Computed values

methylated amorphous SiO2 (a model of SiOCH), with 2.8 Si-CH3 and 1.4 OH per nm², reaction C2H3O2* + H2 → AcOH + H* at a full inhibitor layer of acetic acid (bound by AcOH + OH* → C2H3O2* + H2O; 0.7 per nm²), 1.45 nm² cell, gas at 10 Pa by transition-state theory on r2SCAN+rVV10 (remark: this method missed its lab check on layers' densities and losses; one patch of a glass that a learned potential made; the slab may have a lower form) -> log10 of the net rate per site in s⁻¹, ignoring competing reactions (150 °C) -15.5, log10 of the net rate per site in s⁻¹, ignoring competing reactions (250 °C) -12.2, log10 of the net rate per site in s⁻¹, ignoring competing reactions (350 °C) -9.9, log10 of the net rate per site in s⁻¹, ignoring competing reactions (450 °C) -8.2